LAK with a full core hole on r²SCAN geometries predicts that an O atom (neighbours Ga at 1.83 Å (which has 4 O), Zn at 1.91 Å (4 O), Zn at 1.94 Å (4 O)) in amorphous Ga-Zn mixed oxide with a molar Ga-to-Zn ratio of 1:5 (pristine, quenched model 5, 1 eV broadening, energies calibrated against the measured ZnO peak) (remark: not checked against measurements; a learned potential made the glass) has a X-ray absorption cross-section σ at O K-edge peak 1 of 3 of 0.80 Mb, an oxygen K-edge photoabsorption cross section at peak 2 of 3 of 0.96 Mb and an O K-edge absorption cross section at the 3rd of 3 peaks of 0.51 Mb.
r²SCAN with half a core hole gives an O atom (neighbours Ga at 1.85 Å (which has 4 O), Ga at 1.90 Å (5 O), In at 2.11 Å (5 O); 2.6 Å from the defect) at an O vacancy (charge +2; the missing O was bonded to 3 Ga; nearest metals Ga at 1.8 Å, Ga at 2.1 Å, Ga at 2.8 Å, In at 3.1 Å and Ga at 3.5 Å) in amorphous In-Ga mixed oxide with a molar In-to-Ga ratio of 1:2 (1 eV line broadening, absolute energy scale set by the measured peak of ZnO) (remark: not checked against measurements; a learned potential made the glass) a X-ray absorption cross-section σ at O K-edge peak 1 of 2 of 1.46 Mb and an oxygen K-edge photoabsorption cross section at peak 2 of 2 of 0.85 Mb.
r²SCAN with half a core hole gives an O atom (neighbours Ga at 1.91 Å (which has 5 O), In at 2.03 Å (5 O), In at 2.15 Å (7 O), In at 2.51 Å (6 O)) in InGaZnO4 in a low-density amorphous state at 5.24 g/cm³ (pristine, quenched model 2, 1 eV broadening, energies calibrated against the measured ZnO peak) (remark: not checked against measurements; a learned potential made the glass) a X-ray absorption cross-section σ at O K-edge peak 1 of 4 of 1.11 Mb, an oxygen K-edge photoabsorption cross section at peak 2 of 4 of 0.91 Mb, an O K-edge absorption cross section at the 3rd of 4 peaks of 0.84 Mb and a maximum cross-section of the 4th of 4 peaks in the O K-edge absorption spectrum of 0.53 Mb.
LAK with a full core hole on r²SCAN geometries gives an O atom (of a hydroxyl; neighbours Ga at 1.93 Å (which has 5 O), In at 2.21 Å (6 O), Ga at 2.34 Å (5 O); H at 0.983 Å; 0.98 Å from the defect) at interstitial H (charge +1; as a hydroxyl; nearest metals Ga at 2.4 Å, In at 2.6 Å, Ga at 2.8 Å, Ga at 2.9 Å and In at 3.0 Å) in amorphous In-Ga mixed oxide with a molar In-to-Ga ratio of 2:1 (1 eV line broadening, absolute energy scale set by the measured peak of ZnO) (remark: not checked against measurements; a learned potential made the glass) a X-ray absorption cross-section σ at O K-edge peak 1 of 2 of 1.14 Mb and an oxygen K-edge photoabsorption cross section at peak 2 of 2 of 1.13 Mb.
LAK with a full core hole on r²SCAN geometries predicts that an O atom (of a hydroxyl; neighbours Zn at 2.03 Å (which has 5 O), Zn at 2.20 Å (4 O), In at 2.28 Å (5 O); H at 0.968 Å; 0.97 Å from the defect) at interstitial H (charge +1; as a hydroxyl; nearest metals Zn at 2.5 Å, Zn at 2.6 Å, In at 2.8 Å, In at 2.8 Å and In at 3.2 Å) in a-In–Ga–Zn–O with cation ratio In:Ga:Zn = 2:1:2 (1 eV line broadening, absolute energy scale set by the measured peak of ZnO) (remark: not checked against measurements; a learned potential made the glass; includes a lasting rearrangement of the glass) has a X-ray absorption cross-section σ at O K-edge peak 1 of 3 of 1.10 Mb, an oxygen K-edge photoabsorption cross section at peak 2 of 3 of 0.88 Mb and an O K-edge absorption cross section at the 3rd of 3 peaks of 0.41 Mb.
r²SCAN with half a core hole predicts that an O atom (neighbours Ga at 1.82 Å (which has 4 O), Ga at 1.94 Å (3 O), Ga at 1.96 Å (5 O); 2.8 Å from the defect) at an O vacancy (charge 0; the missing O was bonded to 3 Ga; nearest metals Ga at 1.5 Å, Ga at 1.7 Å, Ga at 2.7 Å, Zn at 3.1 Å and Zn at 3.2 Å) in amorphous Ga-Zn mixed oxide with a molar Ga-to-Zn ratio of 1:1 (1 eV line broadening, absolute energy scale set by the measured peak of ZnO) (remark: not checked against measurements; a learned potential made the glass) has a X-ray absorption cross-section σ at O K-edge peak 1 of 3 of 1.28 Mb, an oxygen K-edge photoabsorption cross section at peak 2 of 3 of 0.78 Mb and an O K-edge absorption cross section at the 3rd of 3 peaks of 0.48 Mb.
r²SCAN with a full core hole predicts that an O atom (neighbours In at 2.02 Å (which has 5 O), In at 2.05 Å (5 O), Zn at 2.09 Å (5 O), Zn at 2.33 Å (5 O); 2.54 Å from the defect) at an O vacancy (charge +2; the missing O was bonded to 3 In and 1 Zn; nearest metals Zn at 1.8 Å, In at 2.5 Å, In at 2.7 Å, In at 2.7 Å and Zn at 3.0 Å) in amorphous In-Zn mixed oxide with a molar In-to-Zn ratio of 1:1 (1 eV line broadening, absolute energy scale set by the measured peak of ZnO) (remark: not checked against measurements; a learned potential made the glass; includes a lasting rearrangement of the glass) has a X-ray absorption cross-section σ at O K-edge peak 1 of 4 of 0.77 Mb, an oxygen K-edge photoabsorption cross section at peak 2 of 4 of 0.87 Mb, an O K-edge absorption cross section at the 3rd of 4 peaks of 0.69 Mb and a maximum cross-section of the 4th of 4 peaks in the O K-edge absorption spectrum of 0.41 Mb.
r²SCAN with a full core hole predicts that an O atom (neighbours Ga at 1.87 Å (which has 4 O), Ga at 1.94 Å (5 O), In at 2.29 Å (6 O)) in amorphous In-Ga-Zn oxide (In:Ga:Zn = 2:3:1) (defect-free, quenched sample 5, 1 eV broadening, energy scale calibrated to ZnO's measured peak) (remark: not checked against measurements; a learned potential made the glass) has a X-ray absorption cross-section σ at O K-edge peak 1 of 4 of 1.26 Mb, an oxygen K-edge photoabsorption cross section at peak 2 of 4 of 0.74 Mb, an O K-edge absorption cross section at the 3rd of 4 peaks of 0.71 Mb and a maximum cross-section of the 4th of 4 peaks in the O K-edge absorption spectrum of 0.39 Mb.
LAK with a full core hole on r²SCAN geometries gives an O atom (of a hydroxyl; neighbours Ga at 1.90 Å (which has 4 O), Zn at 1.97 Å (4 O); H at 1.032 Å; 1.03 Å from the defect) at interstitial H (charge +1; as a hydroxyl; nearest metals Ga at 2.3 Å, Zn at 2.3 Å, Ga at 2.7 Å, Ga at 3.0 Å and Ga at 3.6 Å) in amorphous Ga-Zn mixed oxide with a molar Ga-to-Zn ratio of 5:1 (1 eV line broadening, absolute energy scale set by the measured peak of ZnO) (remark: not checked against measurements; a learned potential made the glass) a X-ray absorption cross-section σ at O K-edge peak 1 of 4 of 1.04 Mb, an oxygen K-edge photoabsorption cross section at peak 2 of 4 of 0.88 Mb, an O K-edge absorption cross section at the 3rd of 4 peaks of 0.96 Mb and a maximum cross-section of the 4th of 4 peaks in the O K-edge absorption spectrum of 0.51 Mb.
r²SCAN with half a core hole predicts that an O atom (neighbours Ga at 1.88 Å (which has 4 O), Zn at 2.00 Å (4 O), In at 2.14 Å (5 O), In at 2.38 Å (6 O)) in amorphous In-Ga-Zn oxide (In:Ga:Zn = 2:1:3) (defect-free, quenched sample 7, 1 eV broadening, energy scale calibrated to ZnO's measured peak) (remark: not checked against measurements; a learned potential made the glass) has a σ_abs at the only O K-edge peak of 1.42 Mb.
LAK with a full core hole on r²SCAN geometries predicts that an O atom (neighbours Ga at 1.86 Å (which has 4 O), Ga at 1.90 Å (4 O), Zn at 2.05 Å (4 O), Zn at 2.10 Å (4 O)) in a-In–Ga–Zn–O with cation ratio In:Ga:Zn = 1:3:6 (pristine, quenched model 8, 1 eV broadening, energies calibrated against the measured ZnO peak) (remark: not checked against measurements; a learned potential made the glass) has a X-ray absorption cross-section σ at O K-edge peak 1 of 3 of 1.36 Mb, an oxygen K-edge photoabsorption cross section at peak 2 of 3 of 1.31 Mb and an O K-edge absorption cross section at the 3rd of 3 peaks of 0.32 Mb.
r²SCAN with half a core hole gives an O atom (of a hydroxyl; neighbours Zn at 2.08 Å (which has 4 O), Zn at 2.08 Å (5 O), In at 2.18 Å (5 O); H at 0.988 Å; 0.99 Å from the defect) at interstitial H (charge +1; as a hydroxyl; nearest metals Zn at 2.5 Å, Zn at 2.6 Å, Ga at 2.7 Å, In at 2.7 Å and In at 2.9 Å) in a-In–Ga–Zn–O with cation ratio In:Ga:Zn = 2:2:1 (1 eV line broadening, absolute energy scale set by the measured peak of ZnO) (remark: not checked against measurements; a learned potential made the glass) a X-ray absorption cross-section σ at O K-edge peak 1 of 3 of 1.00 Mb, an oxygen K-edge photoabsorption cross section at peak 2 of 3 of 1.17 Mb and an O K-edge absorption cross section at the 3rd of 3 peaks of 1.19 Mb.